First-principles data

compound & symmetry & functional & remark & result \\
\hline
w-indium nitride & - & r2SCAN with spin–orbit coupling & The undoped crystal's own electrons and holes change the coefficient by 10 μV/K or more up to 10¹⁹ per cm³ at 300 K, up to 10²⁰ at 600 K and up to 10²⁰ at 900 K, and the second set's often at heavier doping and lower temperature too. Those values, of which some even have their sign reversed, hang on the gap, and on giving electrons and holes the same relaxation time. r2SCAN usually makes a gap too narrow. HSE06 gives these bands a gap of 0.68 eV & undoped Seebeck coefficient at 300 K -102 μV K⁻¹; undoped Seebeck coefficient at 600 K -89 μV K⁻¹; undoped Seebeck coefficient at 900 K -83 μV K⁻¹ \\
LaInOSe2 & P4/nmm & r2SCAN with spin–orbit coupling & The undoped crystal's own electrons and holes change the coefficient by 10 μV/K or more up to 10¹⁸ per cm³ at 900 K, and the second set's often at heavier doping and lower temperature too. Those values hang on the gap, and on giving electrons and holes the same relaxation time. r2SCAN usually makes a gap too narrow. HSE06 gives these bands a gap of 1.59 eV & thermopower S (undoped, a direction, 600 K) -67 μV K⁻¹; thermopower S (undoped, a direction, 900 K) -95 μV K⁻¹; Seebeck coefficient S_c of the undoped material at 600 K -341 μV K⁻¹; Seebeck coefficient S_c of the undoped material at 900 K -333 μV K⁻¹ \\
AgCd2GaTe4 & I-42m & r2SCAN with spin–orbit coupling & The undoped crystal's own electrons and holes change the coefficient by 10 μV/K or more up to 10¹⁸ per cm³ at 900 K, and the second set's often at heavier doping and lower temperature too. Those values hang on the gap, and on giving electrons and holes the same relaxation time. r2SCAN usually makes a gap too narrow. HSE06 gives these bands a gap of 1.18 eV & thermopower S (undoped, a direction, 600 K) -473 μV K⁻¹; thermopower S (undoped, a direction, 900 K) -309 μV K⁻¹; Seebeck coefficient S_c of the undoped material at 600 K -456 μV K⁻¹; Seebeck coefficient S_c of the undoped material at 900 K -297 μV K⁻¹ \\
BiTeSe & C2/m & r2SCAN with spin–orbit coupling & The undoped crystal's own electrons and holes change the coefficient by 10 μV/K or more up to 10¹⁹ per cm³ at 600 K and up to 10²⁰ at 900 K, and the second set's often at heavier doping and lower temperature too. Those values hang on the gap, and on giving electrons and holes the same relaxation time. r2SCAN usually makes a gap too narrow. HSE06 gives these bands a gap of 0.33 eV & Seebeck coeff. (intrinsic, 3rd most conductive direction, 300 K) 92 μV K⁻¹; Seebeck coeff. (intrinsic, 3rd most conductive direction, 600 K) 209 μV K⁻¹; Seebeck coeff. (intrinsic, 3rd most conductive direction, 900 K) 222 μV K⁻¹ \\
bismuth telluride & R3m, #160 & HSE06 with spin–orbit coupling & - & undoped Seebeck coefficient at 300 K -155 μV K⁻¹; undoped Seebeck coefficient at 600 K -99 μV K⁻¹; undoped Seebeck coefficient at 900 K -67 μV K⁻¹ \\
CuNbS₃ & Pnma, #62 & r2SCAN with spin–orbit coupling & The undoped crystal's own electrons and holes change the coefficient by 10 μV/K or more up to 10¹⁹ per cm³ at 600 K and up to 10²⁰ at 900 K, and the second set's often at heavier doping and lower temperature too. Those values hang on the gap, and on giving electrons and holes the same relaxation time. r2SCAN usually makes a gap too narrow. HSE06 gives these bands a gap of 1.01 eV & undoped Seebeck coefficient at 300 K 191 μV K⁻¹; undoped Seebeck coefficient at 600 K 96 μV K⁻¹; undoped Seebeck coefficient at 900 K 57 μV K⁻¹ \\
LuPt₂B & P6₂22, #180 & r2SCAN with spin–orbit coupling & The undoped crystal's own electrons and holes change the coefficient by 10 μV/K or more up to 10²¹ per cm³ at 300 K, up to 10²¹ at 600 K and up to 10²¹ at 900 K, and the second set's often at heavier doping and lower temperature too. Those values, of which some even have their sign reversed, hang on the overlap, and on giving electrons and holes the same relaxation time. r2SCAN can close a real gap. HSE06 gives these bands no gap & thermopower S (undoped, a direction, 300 K) 38 μV K⁻¹; thermopower S (undoped, a direction, 600 K) 37 μV K⁻¹; thermopower S (undoped, a direction, 900 K) 16 μV K⁻¹; Seebeck coefficient S_c of the undoped material at 300 K -20 μV K⁻¹; Seebeck coefficient S_c of the undoped material at 600 K -32 μV K⁻¹; Seebeck coefficient S_c of the undoped material at 900 K -40 μV K⁻¹ \\
bismuth selenoiodide & Pnma, #62 & r2SCAN with spin–orbit coupling & The undoped crystal's own electrons and holes change the coefficient by 10 μV/K or more up to 10¹⁸ per cm³ at 900 K, and the second set's often at heavier doping and lower temperature too. Those values hang on the gap, and on giving electrons and holes the same relaxation time. r2SCAN usually makes a gap too narrow. HSE06 gives these bands a gap of 1.39 eV & undoped Seebeck coefficient at 600 K -313 μV K⁻¹; undoped Seebeck coefficient at 900 K -254 μV K⁻¹ \\